optB88-vdW gives the Hg₂S₃Zn (010) surface (Cmc2₁) (film thickness 3.5 Å) an electron affinity of 4.41 eV.